Calculated properties

* Cs2NbCl4I2(100) slab [I4/mmm, tetragonal], film thickness 11.6 Å: PBEsol surface energy 0.09 J/m2